Simulation summary

With RPBE//rev-vdW-DF2, we obtain for CNH2 adsorption on Si-terminated MnP-type RhSi(011), axes ordered b < a < c (remark: the same calculation in rev-vdW-DF2 missed its lab check) a ΔE_form with CH4, NH3 and H2 gases as the energy reference of 2.59 eV.

Calculations on substitutional N at the O site in amorphous In2O3 (site: O, original bonds: In 2.12/2.12/2.18/2.25 Å, Fermi level: CBM, reference states: ½N2 and ½O2) with DD-PBE0 (remark: a learned potential made the glass; not checked against measurements, and a related check on crystals missed; one site in one model) yield an E_f (q = +1) of 5.64 eV and an E_f (q = -1) of 3.80 eV.